Computed values

With PET-OMAD-S+D3(BJ) (machine-learned potential), we obtain for InAlTe3 (P21/m, monoclinic) (remark: doubtful: it relaxed to a cell whose proportions differ from the given one's by over 8%; without LO-TO splitting) a highest zone-center phonon frequency of 384 cm⁻¹.
Calculations on NaLi3B2F10 (C2/m) (+1% biaxial strain in the (001) plane) with PBEsol (remark: without LO-TO splitting) yield a highest zone-center phonon frequency of 1070 cm⁻¹.